Simulation summary

## Li$_{2}$MgSe$_{4}$Si (space group I-42m, #121)
r2SCAN+rVV10 results
net spin moment: 0.00 μB/atom

## AsGaOSr (space group P6$_{3}$mc, #186)
r2SCAN results
net spin moment: 0.00 μB/atom

## CaAg2(CO3)2 (space group R-3)
optB86b-vdW results
net spin moment: 0.00 μB/atom

## huntite-type B$_{4}$Ga$_{3}$O$_{12}$Y (space group R32, #155)
HSE06 results
net spin moment: 0.00 μB/atom

## Br$_{6}$GdRb$_{3}$ (space group C2/c, #15)
r2SCAN results
remark: the magnetic order is undecided
net spin moment: 0.70 μB/atom

## RbCuZrTe3 (space group P21/m)
r2SCAN results
net spin moment: 0.00 μB/atom

## Ba$_{2}$Bi$_{2}$Pb (space group Immm, #71)
r2SCAN results
net spin moment: 0.00 μB/atom

## AlC$_{4}$Ti$_{3}$ (space group Pm-3m, #221)
r2SCAN results
net spin moment: 0.00 μB/atom

## Bi$_{4}$CaTi$_{3}$ (space group Fmmm, #69)
r2SCAN results
net spin moment: 0.00 μB/atom

## Cr$_{2}$Te$_{4}$V (space group C2/m, #12)
r2SCAN results
net spin moment: 1.29 μB/atom

## CoPt3O6 (space group Cmmm)
r2SCAN results
net spin moment: 0.00 μB/atom

## CHf$_{3}$Si (space group Cmcm, #63)
r2SCAN results
net spin moment: 0.00 μB/atom

## Ta$_{5}$V (space group Cmmm, #65)
PBEsol results
net spin moment: 0.00 μB/atom

## Co$_{2}$Sn$_{7}$Th$_{3}$ (space group Cmmm, #65)
r2SCAN results
net spin moment: 0.00 μB/atom

## MoPd$_{7}$ (space group I4/mmm, #139)
revTPSS results
net spin moment: 0.00 μB/atom

## Ga$_{7}$GeNa$_{2}$ (space group P-4m2, #115)
r2SCAN results
net spin moment: 0.00 μB/atom

## CGaTb$_{3}$ (space group Pm-3m, #221)
r2SCAN results
remark: 4f moments left out
net spin moment: 0.00 μB/atom

## Al$_{2}$Pd$_{3}$ (space group I4/mmm, #139)
r2SCAN results
net spin moment: 0.00 μB/atom

## BiCa (space group P6$_{3}$/mmc, #194)
r2SCAN+rVV10 results
net spin moment: 0.00 μB/atom

## AuCuIn$_{2}$Se$_{2}$Te$_{2}$ (space group C2, #5)
r2SCAN+rVV10 results
net spin moment: 0.00 μB/atom

## Y2PdSb2 (space group R3m)
r2SCAN results
net spin moment: 0.00 μB/atom

## HgLi$_{2}$Tl (space group P4/mmm, #123)
r2SCAN+rVV10 results
net spin moment: 0.00 μB/atom

## In$_{4}$SSe$_{3}$ (space group R3m, #160)
r2SCAN+rVV10 results
net spin moment: 0.00 μB/atom

## B2 LuZn
r2SCAN results
net spin moment: 0.00 μB/atom